Simulation summary

* clean Pt(111), one impact of a neutral 6.8 eV Xe atom, polar angle of incidence 45°, impact parameters of 1.30 Å and 0.93 Å with respect to two first-layer Pt atoms, surface temperature 0 K, depth counted downward from the top host atom: r2SCAN molecular dynamics (remark: one trajectory, not a mean) slab kinetic energy at 403.5 fs 1.43 eV
* hydroxyl-covered monoclinic HfO$_{2}$($\bar{1}$11) with OH densities of 2.3 nm⁻² (terminal) and 2.3 nm⁻² (bridging), C atom (in C3H7Cl2Si; bonded to 2 H and 2 C) of reacted Si(nPr)Cl3 (split into C3H7Cl2Si (on Hf and O) and Cl (on Hf)), 0.76 nm⁻² coverage: PBEsol ΔSCF on r2SCAN+rVV10 geometries (remark: its lab check passed, but had no case like this; other products may be lower) carbon 1s ionisation energy referred to the adsorbate-free surface's vacuum level after calibration against a single measured line 289.57 eV
* β-Si3N4(0001) with 6.0 NH2 and 6.0 NH per nm², etch step (*N)2(*NH)SiF + H2S(g) → (*N)2SiF(SH)···*NH2 (H2S adding across the Si-N back bond (to *NH)), 1.50 nm² cell: r2SCAN+rVV10 highest occupied level of the slab relative to the vacuum level before reaction -4.42 eV, LUMO level of the slab before the etch step (E$_{vac}$ = 0) -0.56 eV, out-of-plane dipole change per cell with the reaction products still adsorbed (relative to the surface before reaction, positive outwards) -0.25 e Å
* α-AlF3(01-12) with one added AlF3 unit, reaction Al* + pyridine(g) → Al(py)* (py = pyridine) at the added Al atom (originally bonded to 5 F), 1.92 nm² cell: ωB97M-V//r2SCAN+rVV10 (remark: not checked against measurements; a state may be metastable) ligand-uptake reaction energy -1.40 eV